{"compound": "amorphous Si₀.₈₁Zr₀.₁₉O₀.₅₂₈N₀.₉₈₁", "method": "r²SCAN+rVV10", "remark": "a learned potential made the glass", "mass density [g cm⁻³]": 3.373, "E-modulus [GPa]": 165, "average cation coordination number": 4.29, "average bond length [Å]": 1.822, "formation energy [eV per atom]": -1.79}
{"compound": "amorphous In61Zn20Sn19 oxide", "method": "r²SCAN+rVV10", "remark": "a learned potential made the glass", "mass density [g cm⁻³]": 6.566, "E-modulus [GPa]": 103, "average cation coordination number": 5.40, "average bond length [Å]": 2.112, "formation energy [eV per atom]": -1.73}
{"compound": "amorphous 76.5HfO₂-23.5Sc₂O₃ (mol%)", "method": "r²SCAN+rVV10", "remark": "a learned potential made the glass", "mass density [g cm⁻³]": 7.632, "E-modulus [GPa]": 149, "average cation coordination number": 6.29, "average bond length [Å]": 2.107, "formation energy [eV per atom]": -3.76}
{"compound": "amorphous 55.9ZnO-32.4SnO₂-11.7Ga₂O₃ (mol%)", "method": "r²SCAN+rVV10", "remark": "a learned potential made the glass", "mass density [g cm⁻³]": 5.906, "E-modulus [GPa]": 110, "average cation coordination number": 4.83, "average bond length [Å]": 2.000, "formation energy [eV per atom]": -1.73}
{"compound": "amorphous 56SnO₂-38ZnO-6ZrO₂ (mol%)", "method": "r²SCAN+rVV10", "remark": "a learned potential made the glass", "mass density [g cm⁻³]": 6.280, "E-modulus [GPa]": 126, "average cation coordination number": 5.42, "average bond length [Å]": 2.054, "formation energy [eV per atom]": -1.84}
{"compound": "Co₈₄P₁₆ glass", "method": "r²SCAN", "remark": "a learned potential made the glass", "mass density [g cm⁻³]": 8.275, "mean coordination number": 12.2, "average bond length [Å]": 2.485, "formation energy [eV per atom]": -0.0503}
{"compound": "amorphous 81.7SiO₂-13.6CaO-4.7P₂O₅ (mol%)", "method": "r²SCAN+rVV10", "remark": "a learned potential made the glass", "mass density [g cm⁻³]": 2.415, "E-modulus [GPa]": 63.7, "average cation coordination number": 4.23, "average bond length [Å]": 1.742, "formation energy [eV per atom]": -2.96}
{"compound": "amorphous Ta58Ge31Al11 oxide", "method": "r²SCAN+rVV10", "remark": "a learned potential made the glass", "mass density [g cm⁻³]": 6.210, "E-modulus [GPa]": 88.4, "average cation coordination number": 5.05, "average bond length [Å]": 1.890, "formation energy [eV per atom]": -2.66}
{"compound": "Fe₇₈P₂₂ glass", "method": "r²SCAN", "remark": "a learned potential made the glass", "mass density [g cm⁻³]": 7.092, "mean coordination number": 12.2, "average bond length [Å]": 2.563, "formation energy [eV per atom]": -0.128}
{"compound": "amorphous Zn49Mg26Al18Ga7 oxide", "method": "r²SCAN+rVV10", "remark": "a learned potential made the glass", "mass density [g cm⁻³]": 4.427, "E-modulus [GPa]": 109, "average cation coordination number": 4.30, "average bond length [Å]": 1.943, "formation energy [eV per atom]": -2.26}
{"compound": "amorphous Zr₀.₆₄Al₀.₁₇Sr₀.₁₄La₀.₀₅O₀.₉₁₂N₀.₅₅₉", "method": "r²SCAN+rVV10", "remark": "a learned potential made the glass", "mass density [g cm⁻³]": 5.017, "E-modulus [GPa]": 118, "average cation coordination number": 5.67, "average bond length [Å]": 2.211, "formation energy [eV per atom]": -2.74}
{"compound": "amorphous Hf₀.₈₄Mg₀.₁₆O₀.₇₅₄N₀.₇₂₄", "method": "r²SCAN+rVV10", "remark": "a learned potential made the glass", "mass density [g cm⁻³]": 9.329, "E-modulus [GPa]": 166, "average cation coordination number": 5.68, "average bond length [Å]": 2.126, "formation energy [eV per atom]": -2.61}
{"compound": "amorphous Ge92Si8 oxide", "method": "r²SCAN+rVV10", "remark": "a learned potential made the glass", "mass density [g cm⁻³]": 3.425, "E-modulus [GPa]": 46.6, "average cation coordination number": 4.03, "average bond length [Å]": 1.740, "formation energy [eV per atom]": -1.81}
{"compound": "amorphous 57.7SiO₂-15.3Al₂O₃-19.6ZnO-7.4La₂O₃ (mol%)", "method": "r²SCAN+rVV10", "remark": "a learned potential made the glass", "mass density [g cm⁻³]": 3.425, "E-modulus [GPa]": 82.9, "average cation coordination number": 4.44, "average bond length [Å]": 1.884, "formation energy [eV per atom]": -2.97}
{"compound": "amorphous 95In₂O₃-5Al₂O₃ (mol%)", "method": "r²SCAN+rVV10", "remark": "a learned potential made the glass", "mass density [g cm⁻³]": 6.731, "E-modulus [GPa]": 109, "average cation coordination number": 5.55, "average bond length [Å]": 2.144, "formation energy [eV per atom]": -1.85}
{"compound": "amorphous 43.6ZrO₂-26.6SiO₂-23.4HfO₂-6.4Al₂O₃ (mol%)", "method": "r²SCAN+rVV10", "remark": "a learned potential made the glass", "mass density [g cm⁻³]": 5.305, "E-modulus [GPa]": 114, "average cation coordination number": 5.57, "average bond length [Å]": 2.001, "formation energy [eV per atom]": -3.41}
{"compound": "Fe₄₆Co₃₂B₁₅Zr₇ glass", "method": "r²SCAN", "remark": "a learned potential made the glass", "mass density [g cm⁻³]": 7.702, "mean coordination number": 12.3, "average bond length [Å]": 2.535, "formation energy [eV per atom]": -0.0161}
{"compound": "amorphous 41ZnO-40SnO₂-19ZrO₂ (mol%)", "method": "r²SCAN+rVV10", "remark": "a learned potential made the glass", "mass density [g cm⁻³]": 6.069, "E-modulus [GPa]": 117, "average cation coordination number": 5.33, "average bond length [Å]": 2.060, "formation energy [eV per atom]": -2.10}
{"compound": "amorphous Ge26As24Se50", "method": "a learned potential", "mass density [g cm⁻³]": 4.347, "atomic number density [atoms/nm³]": 34.28, "mean coordination number": 2.767}
{"compound": "amorphous Si₃₄Ga₂₀Te₃₀Se₁₆", "method": "r²SCAN+rVV10", "remark": "a learned potential made the glass", "mass density [g cm⁻³]": 4.339, "E-modulus [GPa]": 38.5, "mean coordination number": 3.26, "average bond length [Å]": 2.488, "formation energy [eV per atom]": -0.151}
{"compound": "amorphous Si₀.₇₇Mg₀.₂₃O₁.₀₃₈N₀.₄₈₈", "method": "r²SCAN+rVV10", "remark": "a learned potential made the glass", "mass density [g cm⁻³]": 2.771, "E-modulus [GPa]": 125, "average cation coordination number": 4.16, "average bond length [Å]": 1.775, "formation energy [eV per atom]": -2.31}
{"compound": "amorphous 44.9CaO-42.7SiO₂-12.4Al₂O₃ (mol%)", "method": "r²SCAN+rVV10", "remark": "a learned potential made the glass", "mass density [g cm⁻³]": 2.759, "E-modulus [GPa]": 77.2, "average cation coordination number": 4.83, "average bond length [Å]": 2.035, "formation energy [eV per atom]": -3.22}
{"compound": "amorphous Sb43Ge21Se36", "method": "r²SCAN+rVV10", "remark": "a learned potential made the glass", "mass density [g cm⁻³]": 5.400, "E-modulus [GPa]": 28.5, "mean coordination number": 2.94, "average bond length [Å]": 2.653, "formation energy [eV per atom]": -0.0431}
{"compound": "amorphous 38.2Ga₂O₃-24.4In₂O₃-22.8HfO₂-14.6SnO₂ (mol%)", "method": "r²SCAN+rVV10", "remark": "a learned potential made the glass", "mass density [g cm⁻³]": 6.606, "E-modulus [GPa]": 124, "average cation coordination number": 5.32, "average bond length [Å]": 2.033, "formation energy [eV per atom]": -2.18}
{"compound": "amorphous Ga50Zn50 oxide", "method": "r²SCAN+rVV10", "remark": "a learned potential made the glass", "mass density [g cm⁻³]": 5.316, "E-modulus [GPa]": 100, "average cation coordination number": 4.36, "average bond length [Å]": 1.933, "formation energy [eV per atom]": -1.80}
{"compound": "amorphous 75SiO₂-14ZnO-11MgO (mol%)", "method": "r²SCAN+rVV10", "remark": "a learned potential made the glass", "mass density [g cm⁻³]": 2.642, "E-modulus [GPa]": 67.4, "average cation coordination number": 4.03, "average bond length [Å]": 1.717, "formation energy [eV per atom]": -2.81}
{"compound": "amorphous 66.7ZrO₂-18.7Ta₂O₅-14.7Nb₂O₅ (mol%)", "method": "r²SCAN+rVV10", "remark": "a learned potential made the glass", "mass density [g cm⁻³]": 5.976, "E-modulus [GPa]": 98.0, "average cation coordination number": 6.13, "average bond length [Å]": 2.061, "formation energy [eV per atom]": -3.27}
{"compound": "amorphous Ge27As10Se39Te24", "method": "r²SCAN+rVV10", "remark": "a learned potential made the glass", "mass density [g cm⁻³]": 4.701, "E-modulus [GPa]": 18.8, "mean coordination number": 2.64, "average bond length [Å]": 2.487, "formation energy [eV per atom]": -0.0773}
{"compound": "amorphous 62In₂O₃-23.1Ga₂O₃-14.8SiO₂ (mol%)", "method": "r²SCAN+rVV10", "remark": "a learned potential made the glass", "mass density [g cm⁻³]": 6.130, "E-modulus [GPa]": 107, "average cation coordination number": 5.24, "average bond length [Å]": 2.064, "formation energy [eV per atom]": -1.94}
{"compound": "amorphous SiO₁.₂₁₇N₀.₅₂₂", "method": "r²SCAN+rVV10", "remark": "a learned potential made the glass", "mass density [g cm⁻³]": 2.453, "E-modulus [GPa]": 110, "average cation coordination number": 3.98, "average bond length [Å]": 1.663, "formation energy [eV per atom]": -2.28}
{"compound": "amorphous As49In8Se43", "method": "r²SCAN+rVV10", "remark": "a learned potential made the glass", "mass density [g cm⁻³]": 4.765, "E-modulus [GPa]": 20.4, "mean coordination number": 2.78, "average bond length [Å]": 2.507, "formation energy [eV per atom]": -0.0868}
{"compound": "amorphous 49.6In₂O₃-24.3Ga₂O₃-26.1SnO₂ (mol%)", "method": "r²SCAN+rVV10", "remark": "a learned potential made the glass", "mass density [g cm⁻³]": 6.499, "E-modulus [GPa]": 116, "average cation coordination number": 5.45, "average bond length [Å]": 2.083, "formation energy [eV per atom]": -1.85}